Calculated properties

Calculations on the (Pt_Si–Li_i) defect complex in diamond cubic Si (charge -1, spin 1, about Cs symmetry, nucleus: Si with 4 Si at 2.35 to 2.36 Å, 3.82 Å from the atom with the most spin, mean of 2 alike) with r²SCAN on HSE06 geometries (remark: the ground state is unsure; sensitive to the k-mesh; rough, as it's sensitive to the k-mesh; the isotropic part lacks core polarization) yield a ²⁹Si Fermi contact term of -15.5 MHz and an anisotropic ²⁹Si hyperfine constant b (A∥ = a + 2b) of -1.52 MHz. Calculations on a Cu_Si center in beta-SiC (3C polytype, charge -1, spin 1, about C3v symmetry, nucleus: Si with 4 C at 1.86 to 1.90 Å, 3.06 Å from the atom with the most spin, mean of 6 alike) with DD-PBE0 on HSE06 geometries (remark: the isotropic part lacks core polarization) yield a ²⁹Si Fermi contact term of 4.10 MHz and an anisotropic ²⁹Si hyperfine constant b (A∥ = a + 2b) of -0.60 MHz.